First-principles data

crystal  symmetry  theory  result
ordered BeSe$_{0.8}$S$_{0.2}$  R3m, no. 160  r²SCAN+rVV10  density 3.95 g/cm³; energy above competing phases 11 meV/atom; cohesive energy 4.32 eV/atom
TaAlSi  Fdd2, no. 43  DFT-r2SCAN  density 8.51 g/cm³; energy above competing phases 69 meV/atom; cohesive energy 5.78 eV/atom; states at Fermi level 0.29 per eV per atom
Ta3Mo3N4  Amm2  DFT-r2SCAN  density 12.72 g/cm³; energy above competing phases 57 meV/atom; cohesive energy 6.86 eV/atom; states at Fermi level 0.27 per eV per atom
AlSnF5  P21/c  DFT-r2SCAN  density 4.13 g/cm³; energy above competing phases 17 meV/atom; cohesive energy 4.83 eV/atom
Tm2SnS5  Imm2  DFT-r2SCAN  density 5.04 g/cm³; energy above competing phases 31 meV/atom
CsYZnS$_3$  Cmcm, no. 63  r²SCAN+rVV10  density 3.97 g/cm³; energy above competing phases -15 meV/atom; cohesive energy 4.46 eV/atom
Ni$_{11}$V$_2$O$_{16}$  Cm, no. 8  r²SCAN+U  density 5.87 g/cm³; energy above competing phases 61 meV/atom
LiMnSe$_2$  P$\bar{3}$m1, no. 164  DFT-r2SCAN  density 4.81 g/cm³; energy above competing phases 10 meV/atom; cohesive energy 3.48 eV/atom; states at Fermi level 0.43 per eV per atom
NiIrO4  P2/c  DFT-r2SCAN  density 8.72 g/cm³; cohesive energy 4.75 eV/atom; states at Fermi level 0.272 per eV per atom
CaSn$_2$N$_2$  R$\bar{3}$m, no. 166  DFT-r2SCAN  density 5.35 g/cm³; energy above competing phases 88 meV/atom; cohesive energy 4.03 eV/atom
Mg$_6$Be$_{24}$Se$_{25}$S$_5$  Pm, no. 6  r²SCAN+rVV10  density 3.99 g/cm³; energy above competing phases 27 meV/atom; cohesive energy 4.19 eV/atom
InZr$_3$Se$_4$  Pm$\bar{3}$m, no. 221  DFT-PBEsol  density 6.94 g/cm³; energy above competing phases 416 meV/atom; states at Fermi level 0.74 per eV per atom
ordered Sn$_{0.2}$Si$_{0.8}$  R$\bar{3}$m, no. 166  DFT-r2SCAN  density 3.36 g/cm³; energy above competing phases 110 meV/atom; cohesive energy 4.28 eV/atom
ScZr  R$\bar{3}$m, no. 166  r²SCAN+D4  density 4.74 g/cm³; energy above competing phases 76 meV/atom; states at Fermi level 0.97 per eV per atom
Pd$_3$Se$_2$  R32, no. 155  DFT-r2SCAN  density 8.38 g/cm³; energy above competing phases 16 meV/atom; cohesive energy 3.78 eV/atom; states at Fermi level 0.37 per eV per atom
BaPt(CN)$_4$  P4/mcc, no. 124  rev-vdW-DF2  density 3.45 g/cm³; energy above competing phases 156 meV/atom